DFT results

[CCSD(T)//ωB97X-D3(BJ)] gas-phase dissociative electron attachment e⁻ + PH(tBu) → PH⁻ + tBu (remark: not checked against measurements): thermochemical threshold energy at 0 K = 1.63 eV
[RPBE on rescaled rev-vdW-DF2 geometries] Co/Si-terminated CoSi2(110) with one Co atom 3.8 Å below the surface replaced by As (remark: the same calculation in rev-vdW-DF2 missed its lab check on pure metals): substitution energy (As taken from gaseous AsH3 minus 3/2 H2, Co returned to ferromagnetic solid Co) = 1.97 eV
[PBE0-D3(BJ)/SMD//B3LYP-D4] H3PO4-mediated Si–O bond scission in the SiO2 model cluster Si(OSiH3)3-OSiH3 in water, 3 further explicit waters, etchant at 1 mol/L, associative path (remark: this method missed its lab check; the change with temperature is unreliable): log10 of the Eyring rate per bond in s⁻¹ (80 °C, 1 mol/L of etchant) = -0.6, log10 of the Eyring rate per bond in s⁻¹ (160 °C, 1 mol/L of etchant) = -0.3
[DFT-r2SCAN] Hf-substituted ZnO (P63mc, Zn-site dopant fraction 6.25%, dopant concentration 2.6×10²¹ cm⁻³), periodic array of neutral dopants, at the undoped r2SCAN lattice, no spin-orbit coupling (remark: the same calculation in HSE06 missed its lab check): rise of the absorption edge (undoped host with as many electrons in rigid bands) = 2.746 eV, optical effective mass (undoped host with as many electrons in rigid bands) = 0.706 m_e, unscreened plasma energy (undoped host with as many electrons in rigid bands) = 3.22 eV
[ωB97M-V/SMD//B3LYP-D4] second transition state for Si–N bond cleavage in Si(CH3)(OH)2-NHSiH3 (SiCN cluster model) by HF in aqueous solution, 3 further explicit waters, etchant at 1 mol/L, associative path; at this point: Si-N breaks: Si-N Wiberg bond order (bond to the leaving group) = 0.19, intrinsic atomic orbital charge on the central Si = 1.84 e, intrinsic atomic orbital charge on the leaving N = -0.98 e
[DFT-r2SCAN] one F atom replacing one O atom in a-InGaZnO4 cooled at a rate of 270 K ps⁻¹, at an O site originally bonded to Zn at 1.87 Å, Zn at 1.98 Å, In at 2.08 Å, In at 2.22 Å, Fermi level at the conduction band minimum, against ½F2 and ½O2 (remark: a learned potential made the glass; not checked against measurements; one site in one model): formation energy (charge +1) = -0.77 eV
[r2SCAN+rVV10] a-SiO2 with CH3 bonded to surface Si at 4.1 groups/nm², C atom (in C2H6Ga; bonded to 3 H and Ga; one of 2 alike) of reacted GaMe3 (split into C2H6Ga (on O) and CH3 (on Si)), coverage 0.69 per nm² (remark: one small patch, and a learned potential made the glass; other products may be lower): bond length C-H = 1.09 Å, bond length C-Ga = 1.94 Å, height above the adsorbate-free surface's top heavy atom = 1.6 Å
[r2SCAN+rVV10] Si(OEt)4 adsorbed on Si0.5Ge0.5(100)-(2×1), with one Cl on each dimer atom, coverage 0.82 per nm², intact (remark: one random arrangement of the alloy): deformation energy of the surface = 0.00 eV, deformation energy of the adsorbate = 0.03 eV, interaction energy of the deformed adsorbate and surface = -0.61 eV, nonlocal dispersion term of the adsorption energy = -0.41 eV
[r2SCAN with HSE06 band edges] alpha-Ga2O3 [R-3c], interstitial Li, with chemical potentials relative to the elements of 0 eV for Li (remark: a lower state may be missing; not checked against measurements): formation energy with Fermi level at valence band top (charge +1) = -4.19 eV, formation energy with Fermi level in mid gap = -1.87 eV
[CCSD(T)//ωB97X-D3(BJ)] dissociative (e,2e) reaction of gas-phase CoS leading to S⁺ and atomic Co (remark: not checked against measurements): thermochemical threshold energy at 0 K = 14.07 eV
[PBE0-D3(BJ)/SMD//B3LYP-D4] aqueous-phase reaction between H2O2 and GeF3(SnH3) forming H2O and GeF3(OSnH3), undissociated molecules at 1 mol/L in pure water, no explicit solvent (remark: checked against only a few measurements): Gibbs energy of reaction at 25 °C = -307.5 kJ/mol
[r2SCAN on r2SCAN+rVV10 geometries] amorphous SiCN:H dielectric whose H atomic fraction is 39% (represented by Si36N22C28H54), reaction Si-N + NH3 → Si-NH2 + H-N of one molecule with one Si-N bond, at the bond with the lowest transition state found (remark: barely checked against measurements; the glass is a bond-switching model; probably about 0.2 eV too low, to judge by coupled cluster on molecules): activation barrier (from the molecule's lowest state beside the bond) = 1.20 eV
[transition-state theory on optB88-vdW//r2SCAN+rVV10] amorphous Ta2O5 with 4.7 OH per 100 Å² of surface, reaction [C2H3O2]* + MoCl5 → Cl* + [C2H3O2]MoCl4* at a full inhibitor layer of acetic acid (bound by AcOH + OH* → C2H3O2* + H2O; 3.9 per nm²), 1.27 nm² cell, gas at 10 Pa (remark: not checked against measurements; from a constrained structure, not a true saddle; in the adsorbed product the ligand only bridges to the surface; one patch of a glass that a learned potential made; other bonds change too; the slab has a lower form; with estimated vibrations): log10 of the reverse rate constant in s⁻¹ (400 °C) = 8.0
[transition-state theory on optB88-vdW//r2SCAN+rVV10] bare Mo(110), (diisopropylamino)silane adsorbed on a full inhibitor layer of (dimethylamino)trimethylsilane (bound by SiMe3(NMe2) → SiC5H14N* + ½ H2; 2.0 per nm²), 1.54 nm² cell, gas at 10 Pa (remark: not checked against measurements; its electronic state is in doubt; with estimated vibrations): log10 of the equilibrium fractional coverage by the intact molecule, ignoring reactions (250 °C) = -9.1
[r2SCAN+rVV10//rev-vdW-DF2] CH2CHCHC(a) → CHCHCHC(a) + H(a) on CoSi(100)-Co/Si (remark: the same calculation in rev-vdW-DF2 missed its lab check; the slab's lower magnetic state isn't used): activation barrier from the adsorbed reactant = 0.37 eV
[r2SCAN+rVV10] zincblende Al0.67Sc0.33N with 2.08% In cation substitution, stress-free, one quasi-random Al31Sc16InN48 cell: effective coordination number of Al = 4.0, mean bond length of Al = 1.912 Å, effective coordination number of Sc = 4.0, mean bond length of Sc = 2.073 Å, effective coordination number of In = 4.0, mean bond length of In = 2.128 Å
[scalar-relativistic r2SCAN] Xe + Cs system (two neutral atoms in free space), lowest electronic state found, head-on collision, by centre-of-mass energy (remark: not checked against measurements): distance of closest approach (at 1000 eV) = 0.756 Å, distance of closest approach (at 3000 eV) = 0.540 Å
[r2SCAN on r2SCAN+rVV10 geometries] amorphous Al2O3 with 7.2 OH per nm², N atom (bonded to 2 H and C, and to Al of the surface) of intact adsorbed aniline, coverage 0.90 per nm² (remark: one small patch, and a learned potential made the glass; the surface is metastable, as it has a lower form): Bader charge of N (ground state) = -1.35 e, Bader charge of N (with the core hole, counting its charge) = -1.29 e, adsorbate's gain of Bader electrons with the core hole (which overstates the charge transfer) = 0.11
[harmonic transition-state theory on RPBE//rev-vdW-DF2] loss of one H atom from adsorbed SiH2 to the Rh(111) surface, leaving SiH* and H* (remark: further bonds break past the saddle): log10 of the backward rate constant in s⁻¹ (300 °C, per site at unit coverages) = 9.1
[harmonic transition-state theory on rev-vdW-DF2] reaction H2* → 2 H* on Sc/Si-terminated ScSi(010) (axes c < a < b) (remark: this method missed its lab check on barriers; the program warned about an electronic state): log10 of the forward rate constant in s⁻¹ (200 °C) = 7.3, log10 of the forward rate constant in s⁻¹ (300 °C) = 8.2, log10 of the forward rate constant in s⁻¹ (400 °C) = 8.8, log10 of the backward rate constant in s⁻¹ (300 °C, per site at unit coverages) = 4.2, log10 of the reaction probability per collision from the gas (300 °C) = -3.9
[DFT-HSE06] C [Fd-3m], Tc on C's site, in its lowest form at each charge: isotropic principal value of the elastic dipole (positive if it expands the crystal) (charge +1, Fermi level at the valence band top) = 38.4 eV
[DFT-r2SCAN] bcc Mo(110)/hcp Re(0001) (4 ML)/bcc Mo(110) junction, listed from the bottom up, matched at 14:15:14 surface cells, strained by up to 0.9%, each crystal's close-packed rows turned from the last one's by 11° then 11° (remark: an idealized interface): interlayer spacing (between the Re and the upper Mo) = 2.33 Å, shortest Re-Mo distance (between the Re and the upper Mo) = 2.54 Å
[HSE06 on r2SCAN geometries] cubic MgO (magnesia) [Fm-3m], struck O lattice atom, bonded to 6 Mg, 184-atom cell at 0 K, kicked along [-0.38 0.53 1], 33° from pointing at a bonded neighbour, on a line that passes 1.1 Å from the Mg atom 1.8 Å ahead, one trajectory after a recoil of 35.7 eV (remark: not checked against measurements): energy stored in the relaxed damage = 9.67 eV
[r2SCAN+rVV10] β-Si3N4(0001) with 6.0 NH2 and 6.0 NH per nm², reaction N-SiH2I* + N → N-SiHI* + NH (hydrogen abstraction by a radical; following N-H* + SiH2I2 → N-SiH2I* + HI; the grafted Si is bonded to one NH of the surface), 1.50 nm² cell (remark: charges from the smooth valence density): Bader charge of the reacting Si atom at the transition state = 2.24 e, Bader charge of the reacting H atom at the transition state = -0.12 e, Bader charge of the reacting N atom at the transition state = -0.23 e